{"formula": "Ge₃S₄Se₂", "sg": "P3m1, trigonal", "xc": "rVV10", "lowest optical phonon at the zone centre (negative if imaginary) [cm⁻¹]": 21.76}
{"formula": "InPbTe", "sg": "R-3m, rhombohedral", "case": "cell parameters taken from InGeTe", "xc": "DFT-LDA", "calculated band gap [eV]": 0.00}
{"formula": "Ti₂Co₂Ag", "sg": "Immm, orthorhombic", "xc": "PBEsol+DMFT", "largest lasting moment of a d shell in the paramagnet [μB]": 0.253, "largest instantaneous moment of a d shell [μB]": 1.644, "mass enhancement of the quasiparticles": 1.369}
{"formula": "CaMgZn", "sg": "I4mm", "xc": "SCAN", "density of states within about 0.2 eV of the Fermi level [states/eV per atom]": 0.492, "mean Fermi velocity [10⁵ m/s]": 6.633}
{"formula": "V₃Mn₆ZnCd₂", "sg": "Cmmm, orthorhombic", "xc": "GGA-PBEsol", "remark": "doubtful", "formation energy [eV per atom]": 0.06}
{"formula": "SiCl3Br", "sg": "Pmn21", "xc": "rVV10", "lowest optical phonon at the zone centre (negative if imaginary) [cm⁻¹]": 31.61}
{"formula": "TiAuGa", "sg": "F-43m", "case": "-3.6% biaxial strain in the (001) plane", "xc": "TPSSh", "calculated smallest direct gap [eV]": 0.981}
{"formula": "ordered AlAs₀.₂₅Sb₀.₇₅", "sg": "I-42m, tetragonal", "xc": "PBEsol+D3", "formation energy [eV per atom]": -0.19}
{"formula": "ZnCd2Se3", "sg": "P3m1", "case": "-3% uniaxial strain along [0001], other dimensions held", "xc": "HSE", "remark": "without LO-TO splitting", "highest zone-center phonon [cm⁻¹]": 240}
{"formula": "2H-NbSe2", "sg": "P63/mmc", "case": "+4.5% biaxial strain in the (0001) plane", "xc": "GFN1-xTB (tight binding)", "remark": "without LO-TO splitting", "highest zone-center phonon [cm⁻¹]": 230}
{"formula": "Nb₃Au", "sg": "P4/mmm, tetragonal", "xc": "DFT-LDA", "density of states within about 0.2 eV of the Fermi level [states/eV per atom]": 0.900, "mean Fermi velocity [10⁵ m/s]": 3.794}
{"formula": "ordered ThNBr₀.₂₅Cl₀.₇₅", "sg": "I4mm, tetragonal", "xc": "GGA-PBEsol", "volume [Å³ per atom]": 19.2}
{"formula": "PbMgBiH", "sg": "P4/nmm, tetragonal", "case": "cell parameters taken from BaMgBiH", "xc": "GGA-PBEsol", "lowest optical phonon at the zone centre (negative if imaginary) [cm⁻¹]": -415.9}
{"formula": "ordered PtBr₂.₅Cl₀.₅I", "sg": "Cm, monoclinic", "xc": "rVV10", "remark": "doubtful", "hole mass (harmonic mean over directions) [m_e]": 0.935}
{"formula": "ordered Mg₀.₅Zn₀.₅Hf", "sg": "P4mm, tetragonal", "xc": "r2SCAN+SOC", "volume [Å³ per atom]": 19.9}
{"formula": "ordered Sc₀.₂₅Ga₀.₅Al₀.₂₅N", "sg": "P-4m2, tetragonal", "xc": "PBE0", "calculated band gap [eV]": 4.21}
{"formula": "ordered In₀.₅Al₀.₅P₀.₅Sb₀.₅", "sg": "Pmc2₁, orthorhombic", "xc": "r²SCAN", "volume [Å³ per atom]": 27.1}
{"formula": "BeO", "sg": "Pm-3n", "experiment": "BeO (P63mc): band gap = 10.6 eV", "xc": "PBE0", "calculated smallest direct gap [eV]": 7.818}
{"formula": "Cu2Sc2SeSTe2", "sg": "C2", "xc": "GGA-PBEsol", "lowest optical phonon at the zone centre (negative if imaginary) [cm⁻¹]": 62.64}
{"formula": "WV", "sg": "Pm-3m, cubic", "xc": "HSE", "remark": "without LO-TO splitting", "highest zone-center phonon [cm⁻¹]": 290}
{"formula": "AlN", "sg": "R3m, rhombohedral", "case": "uniaxial strain ε = +1.6% along [0001]", "xc": "MEAM (force field)", "energy relative to the unstrained cell [meV/atom]": 2.128, "uniaxial stress, positive in tension [GPa]": 4.130}
{"formula": "LaSc₂Zn", "sg": "P4mm, tetragonal", "xc": "PET-OMat-S (machine-learned potential)", "shear modulus (Hill average) [GPa]": 22.31, "Young's modulus (Hill average) [GPa]": 57.87, "elastic constant C11 [GPa]": 70.76, "elastic constant C12 [GPa]": 28.81, "elastic constant C13 [GPa]": 42.04, "elastic constant C33 [GPa]": 59.55}
{"formula": "ZrNb₂Al₂", "sg": "P4/mbm, tetragonal", "xc": "GGA-PBEsol", "remark": "without LO-TO splitting", "highest zone-center phonon [cm⁻¹]": 452}
{"formula": "CuSn2", "sg": "I4/mcm", "case": "on the lattice of AgSn2", "xc": "r²SCAN", "remark": "without LO-TO splitting", "highest zone-center phonon [cm⁻¹]": 89}